Computed values

formula, symmetry, case, theory, remark, result
Fr2AgF6, Fm-3m, "neutral Fr vacancy, 36-atom cell, from the pure elements", HSE, doubtful: it includes the strain energy of another functional's geometry, defect formation enthalpy ΔH_f 5.27 eV
In3S4, "I4_1/amd, tetragonal", "Fe(In) defect (4-fold site), on 1 of 12 sublattice sites", r²SCAN, -, substitutional energy -0.35 eV
Hf8Ni3Ge, P422, -, GGA-PBEsol, -, ΔH_mix relative to Hf2Ge (I4/mcm) and Hf2Ni (I4/mcm) 35.53 meV atom⁻¹
Cu2Sc3, "P4/mmm, tetragonal", "(101) facet, 12.6-Å-thick slab", BEEF-vdW, doubtful: it includes the strain energy of another functional's geometry, E_surf 1.46 J/m^2